Calculated properties

compound  symmetry  system  method  remark  result
Ni<sub>2</sub>Ag<sub>2</sub>In<sub>5</sub>Bi  P3m1, #156  -  DFT-HSE06  -  density of states within about 0.2 eV of the Fermi energy 0.383 states/eV per atom
RhPt2Bi4  C2/m  -  DFT-HSE06  -  density of states within about 0.2 eV of the Fermi energy 0.393 states/eV per atom
Ca<sub>2</sub>LaGa<sub>6</sub>  P6/mmm, #191  (10-10) face, 12.7 Å slab  DFT-r2SCAN  -  density of states within about 0.2 eV of the Fermi energy 0.755 states/eV per atom
Pu<sub>2</sub>Ni<sub>2</sub>In  P4/mbm, #127  (100) face, 14.2 Å slab  DFT (LDA)  not the ground state  density of states within about 0.2 eV of the Fermi energy 3.558 states/eV per atom; spin polarisation in the vicinity of the Fermi level 84.49 %; maximum local spin moment 5.286 Bohr magnetons
Sc<sub>2</sub>RuZn<sub>2</sub>  I4/mmm, #139  (101) face, 12.6 Å slab  DFT-PBEsol  doubtful  density of states within about 0.2 eV of the Fermi energy 0.447 states/eV per atom
RhPt3  R-3m  (11-20) surface, 8.2 Å film  vdW-DF-cx  -  density of states within about 0.2 eV of the Fermi energy 1.949 states/eV per atom
TaWMo<sub>2</sub>  P4/mmm, #123  (110) face, 9.0 Å slab  DFT (LDA)  -  density of states within about 0.2 eV of the Fermi energy 0.775 states/eV per atom
WTi<sub>2</sub>O<sub>6</sub>  -  (10-10)-oriented slab, ca. 13 Å thick, in the ordered crystal's own setting, outermost Ti sites occupied by Mo  LDA+U  -  density of states within about 0.2 eV of the Fermi energy 0.545 states/eV per atom; maximum local spin moment 0.002 Bohr magnetons
ordered Ba<sub>0.5</sub>Ca<sub>0.5</sub>Ni<sub>2</sub>Ge  P-6m2, #187  (11-20) face, 10.2 Å slab  DFT-PBEsol  doubtful  density of states within about 0.2 eV of the Fermi energy 0.671 states/eV per atom
Ca<sub>2</sub>Ir<sub>2</sub>In  -  (100)-oriented slab, ca. 10 Å thick, in the ordered crystal's own setting, outermost Ca sites occupied by Y  DFT-PBEsol  -  density of states within about 0.2 eV of the Fermi energy 0.516 states/eV per atom
Ti<sub>4</sub>WCo<sub>3</sub>  P4/mmm, #123  (110) face, 6.4 Å slab  DFT-r2SCAN  -  density of states within about 0.2 eV of the Fermi energy 0.953 states/eV per atom
TiCoAl<sub>4</sub>  Amm2, #38  (010) face, 7.8 Å slab  DFT-r2SCAN  -  density of states within about 0.2 eV of the Fermi energy 0.599 states/eV per atom
EuCuOSe  P4/nmm, #129  (100) face, 5.9 Å slab  DFT-HSE06  -  density of states within about 0.2 eV of the Fermi energy 0.302 states/eV per atom; spin polarisation in the vicinity of the Fermi level 70.69 %; maximum local spin moment 6.128 Bohr magnetons
Sr<sub>2</sub>Ga<sub>3</sub>  Cmcm, #63  (001) face, 8.6 Å slab  DFT-PBEsol  -  density of states within about 0.2 eV of the Fermi energy 0.799 states/eV per atom
Sc2ZrO  P63/mmc  -  DFT-PBEsol  -  density of states within about 0.2 eV of the Fermi energy 0.770 states/eV per atom
Rh<sub>2</sub>CoSb  I4/mmm, #139  (100) face, 7.9 Å slab  DFT (LDA)  -  density of states within about 0.2 eV of the Fermi energy 1.540 states/eV per atom; spin polarisation in the vicinity of the Fermi level -49.44 %; maximum local spin moment 1.817 Bohr magnetons